amorphous In-Zn oxide (In:Zn = 1:2), O atom (bonded to 1 In and 3 Zn; 3.37 Å from the defect) at an O vacancy (charge 0; the missing O was bonded to 1 In and 3 Zn; nearest metals Zn at 1.7 Å, In at 2.4 Å, Zn at 2.4 Å, Zn at 2.7 Å and Zn at 3.0 Å) by r²SCAN (remark: such values missed their lab check; a learned potential made the glass) -> quadrupole coupling C_Q of ¹⁷O -2.04 MHz, field-gradient asymmetry η 0.75
amorphous mixed oxide of indium, gallium and zinc in the atomic proportions 4:1:1, O atom (bonded to 4 In; to 3 In and 1 Ga without the defect; 2.52 Å from the defect) at interstitial H (charge -1; as H on metal; nearest metals Ga at 1.6 Å, In at 2.0 Å, In at 3.1 Å, In at 3.3 Å and In at 3.4 Å) by r²SCAN (remark: such values missed their lab check; a learned potential made the glass; usually not the lowest form at this charge; includes a lasting rearrangement of the glass) -> quadrupole coupling C_Q of ¹⁷O -1.47 MHz, field-gradient asymmetry η 0.79
amorphous ternary oxide containing gallium and zinc in a mole ratio of 1 to 2, O atom (bonded to 2 Ga and 2 Zn; 2.91 Å from the defect) at an O vacancy holding two H (charge +2; as one H on metal and a hydroxyl; the missing O was bonded to 2 Ga and 1 Zn; nearest metals Ga at 1.9 Å, Ga at 1.9 Å, Ga at 2.9 Å, Zn at 3.0 Å and Zn at 3.3 Å) by LAK on r2SCAN geometries (remark: such values missed their lab check; a learned potential made the glass) -> quadrupole coupling C_Q of ¹⁷O 2.33 MHz
amorphous In-Ga-Zn oxide (In:Ga:Zn = 2:3:1), O atom (bonded to 1 In, 2 Ga and 1 Zn at 1.91 to 2.34 Å), defect-free, quenched sample 8 by r2SCAN with semicore states (remark: such values missed their lab check; a learned potential made the glass; the sign means little, as η is near 1) -> quadrupole coupling C_Q of ¹⁷O -1.93 MHz
amorphous mixed oxide of indium, gallium and zinc in the atomic proportions 2:1:3, O atom (bonded to 1 In and 2 Zn; to 1 In and 3 Zn without the defect; 3.28 Å from the defect) at interstitial H (charge -1; as H on metal; nearest metals Zn at 1.7 Å, In at 1.9 Å, Zn at 2.9 Å, Zn at 3.4 Å and Ga at 3.5 Å) by r²SCAN (remark: such values missed their lab check; a learned potential made the glass; usually not the lowest form at this charge; includes a lasting rearrangement of the glass) -> quadrupole coupling C_Q of ¹⁷O 3.55 MHz, field-gradient asymmetry η 0.66
amorphous In-Zn oxide (In:Zn = 5:1), O atom (bonded to 3 In; 2.87 Å from the defect) at an O vacancy holding two H (charge +2; as one H on metal and a hydroxyl; the missing O was bonded to 3 In; nearest metals In at 1.9 Å, In at 2.2 Å, In at 2.7 Å, In at 3.1 Å and In at 3.3 Å) by LAK on r2SCAN geometries (remark: such values missed their lab check; a learned potential made the glass) -> quadrupole coupling C_Q of ¹⁷O 5.30 MHz
amorphous ternary oxide containing indium and gallium in a mole ratio of 2 to 1, O atom (bonded to 3 In and 1 Ga; 3.69 Å from the defect) at an O vacancy holding one H (charge -1; as H on metal; the missing O was bonded to 1 In and 2 Ga; nearest metals In at 1.5 Å, Ga at 2.1 Å, Ga at 2.1 Å, In at 3.2 Å and Ga at 3.4 Å) by r²SCAN (remark: such values missed their lab check; a learned potential made the glass; the structure isn't a minimum in HSE06; it may ionize in a larger cell; metals trap two of the electrons, and in HSE06 such forms are almost never as stable as charge +1) -> quadrupole coupling C_Q of ¹⁷O 2.67 MHz, field-gradient asymmetry η 0.83
amorphous mixed oxide of indium, gallium and zinc in the atomic proportions 3:2:1, O atom (bonded to 2 In and 2 Ga; 2.61 Å from the defect) at interstitial H (charge -1; as H on metal; nearest metals In at 1.8 Å, Ga at 2.5 Å, Zn at 2.7 Å, In at 3.0 Å and Ga at 3.1 Å) by r²SCAN (remark: such values missed their lab check; a learned potential made the glass; usually not the lowest form at this charge; the sign means little, as η is near 1) -> quadrupole coupling C_Q of ¹⁷O 2.62 MHz, field-gradient asymmetry η 0.94
amorphous ternary oxide containing gallium and zinc in a mole ratio of 1 to 1, O atom (bonded to 4 Zn; 3.97 Å from the defect) at interstitial H (charge -1; as H on metal; nearest metals Zn at 1.7 Å, Zn at 1.8 Å, Ga at 3.0 Å, Ga at 3.1 Å and Ga at 3.1 Å) by HSE06 on r2SCAN geometries (remark: such values missed their lab check; a learned potential made the glass; usually not the lowest form at this charge) -> quadrupole coupling C_Q of ¹⁷O -2.39 MHz
amorphous ternary oxide containing indium and zinc in a mole ratio of 2 to 1, O atom (bonded to 1 In and 3 Zn; 2.64 Å from the defect) at two interstitial H from a split H2 (charge 0; as one H on metal and a hydroxyl; the metals nearest to either H are Zn at 1.7 Å, In at 2.1 Å, In at 2.6 Å, In at 2.8 Å and In at 2.9 Å) by r²SCAN (remark: such values missed their lab check; a learned potential made the glass) -> quadrupole coupling C_Q of ¹⁷O -1.44 MHz, field-gradient asymmetry η 0.53
amorphous Ga-Zn oxide (Ga:Zn = 2:1), O atom (bonded to 3 Ga; 2.84 Å from the defect) at an O vacancy (charge +2; the missing O was bonded to 2 Ga and 1 Zn; nearest metals Zn at 1.9 Å, Ga at 2.5 Å, Ga at 2.8 Å, Ga at 2.8 Å and Ga at 3.2 Å) by HSE06 on r2SCAN geometries (remark: such values missed their lab check; a learned potential made the glass) -> quadrupole coupling C_Q of ¹⁷O 6.36 MHz
amorphous ternary oxide containing gallium and zinc in a mole ratio of 5 to 1, O atom (bonded to 3 Ga; 3.98 Å from the defect) at interstitial H (charge -1; as a hydroxyl; nearest metals Zn at 2.5 Å, Ga at 2.5 Å, Zn at 2.6 Å, Ga at 2.8 Å and Ga at 3.0 Å) by HSE06 on r2SCAN geometries (remark: such values missed their lab check; a learned potential made the glass; metals trap two of the electrons) -> quadrupole coupling C_Q of ¹⁷O 5.58 MHz
amorphous Ga2O3, O atom (bonded to 3 Ga at 1.87 to 1.91 Å) (the higher in coupling of 2 such), defect-free, melt-quenched sample 5 by r2SCAN with semicore states (remark: such values missed their lab check; a learned potential made the glass) -> quadrupole coupling C_Q of ¹⁷O 5.84 MHz
amorphous mixed oxide of indium, gallium and zinc in the atomic proportions 2:1:2, O atom (bonded to 3 In and 1 Zn at 1.96 to 2.19 Å), defect-free, melt-quenched sample 6 by r2SCAN with semicore states (remark: such values missed their lab check; a learned potential made the glass) -> quadrupole coupling C_Q of ¹⁷O 1.95 MHz
amorphous mixed oxide of indium, gallium and zinc in the atomic proportions 1:1:2, O atom (bonded to 2 In, 1 Ga and 1 Zn; 2.46 Å from the defect) at an O vacancy (charge 0; the missing O was bonded to 1 In, 1 Ga and 2 Zn; nearest metals Zn at 1.8 Å, In at 1.9 Å, Zn at 1.9 Å, Ga at 2.5 Å and Zn at 3.4 Å) by HSE06 on r2SCAN geometries (remark: such values missed their lab check; a learned potential made the glass; the sign means little, as η is near 1) -> quadrupole coupling C_Q of ¹⁷O 3.15 MHz
amorphous In2O3, O atom (bonded to 4 In; 2.71 Å from the defect) at interstitial H (charge -1; as a hydroxyl; nearest metals In at 2.3 Å, In at 2.6 Å, In at 2.7 Å, In at 2.9 Å and In at 3.0 Å) by LAK on r2SCAN geometries (remark: such values missed their lab check; a learned potential made the glass; metals trap two of the electrons, and in HSE06 such forms are almost never as stable as charge +1; includes a lasting rearrangement of the glass) -> quadrupole coupling C_Q of ¹⁷O -2.24 MHz